Simulation summary

compound & space group & case & method & extinction ratio of the wire grid at 365 nm [dB] & wire-grid polarizer transmittance at 365 nm [%] \\
\hline
half-Heusler GdPdBi & - & gap: own, wavelength: 365, period: 100, width: 30, height: 150 & Meep, on r²SCAN & 29.6 & 65 \\
Er$_3$Ag$_2$Ga$_9$ & Immm & - & Meep, on r²SCAN & 33.9 & 69 \\
ZrTaB$_4$ & P6/mmm & - & Meep, on r²SCAN & 27.4 & 65 \\
GdCo2Ge2 & I4/mmm & - & Meep, on r²SCAN & 25.9 & 65 \\
ordered HgTe$_{0.8}$Se$_{0.2}$ & R3m & - & Meep, on r²SCAN+rVV10 & 17.2 & 69 \\
Tm4NiHg & F-43m & gap: HSE06, wavelength: 365, period: 40, width: 12, height: 150 & Meep, on r²SCAN & 25.1 & 78 \\
Ca$_3$IrO$_6$ & P2$_1$/c & - & Meep, on r²SCAN with the gap of HSE06 & 11.0 & 78 \\
Zr$_4$NiRu$_3$ & Im$\bar{3}$m & gap: HSE06, wavelength: 365, period: 100, width: 30, height: 150 & Meep, on r²SCAN & 45.1 & 61 \\
fcc cobalt & - & - & Meep, on r²SCAN & 33.1 & 69 \\
Ti$_3$Mn$_2$In & P4/mmm & - & Meep, on r²SCAN & 39.0 & 66 \\
vanadium & Pm$\bar{3}$n & - & Meep, on r²SCAN+rVV10 & 43.6 & 62 \\
TiNbAlC & P$\bar{3}$m1 & - & Meep, on r²SCAN & 35.3 & 64 \\
HfMnGe & P-62m & - & Meep, on r²SCAN & 29.3 & 65 \\
AgCrSnSe$_2$S$_2$ & Imm2 & - & Meep, on r²SCAN with the gap of HSE06 & 21.0 & 70 \\
Zn$_2$Fe$_3$CrO$_8$ & R$\bar{3}$m & gap: G0W0, wavelength: 365, period: 100, width: 30, height: 150 & Meep, on r²SCAN+U with the gap of VASP's G0W0@r²SCAN & 3.6 & 88 \\
W3Si4 & I4/mmm & - & Meep, on r²SCAN & 47.9 & 59 \\
La$_4$Pt$_3$Te & P6$_3$/mmc & - & Meep, on r²SCAN+rVV10 & 36.6 & 63 \\
Sr$_2$CuGa & R3m & - & Meep, on r²SCAN & 7.7 & 49 \\
CsV3O6(SeO3)2 & P63 & - & Meep, on r²SCAN+U with the gap of HSE06 & 0.1 & 96 \\
dibarium nitride & R$\bar{3}$m & - & Meep, on r²SCAN & 14.2 & 63 \\
Fe$_5$Al$_4$Si & R$\bar{3}$m & gap: HSE06, wavelength: 365, period: 100, width: 30, height: 150 & Meep, on r²SCAN & 19.7 & 64 \\
Tb2PtAl6Si4 & R-3m & - & Meep, on r²SCAN & 32.8 & 65 \\
FeVMoO$_7$ & P$\bar{1}$ & - & Meep, on r²SCAN+U with the gap of HSE06 & 0.2 & 96 \\
La$_6$Ir$_3$Sn & P2$_1$/m & - & Meep, on r²SCAN & 31.6 & 65 \\
Y$_6$Tl$_2$C & Fm$\bar{3}$m & - & Meep, on r²SCAN & 22.7 & 66 \\
Ba2CuGa & R3m & gap: HSE06, wavelength: 365, period: 100, width: 30, height: 150 & Meep, on r²SCAN & 10.2 & 58 \\
LaCuAl$_3$ & I4mm & - & Meep, on r²SCAN & 29.5 & 69 \\
L21 TbCu2In & - & - & Meep, on r²SCAN & 27.3 & 65 \\
Sc$_2$Al & P6$_3$/mmc & - & Meep, on r²SCAN & 24.0 & 65 \\
Cu$_2$ZnSnTe$_2$Se$_2$ & C2 & - & Meep, on r²SCAN+rVV10 with the gap of HSE06 & 14.9 & 74 \\
Fe3Pt4Ga & Pmmm & - & Meep, on r²SCAN & 31.8 & 67 \\
lead diselenide & P$\bar{3}$m1 & gap: HSE06, wavelength: 365, period: 100, width: 30, height: 150 & Meep, on r²SCAN & 14.1 & 60 \\